DFT results

Ga4KRb3H4 [#6] by DFT (r2SCAN) => excess enthalpy over a mechanical mixture of R-3m KGaH and R-3m RbGaH 1.440 meV/atom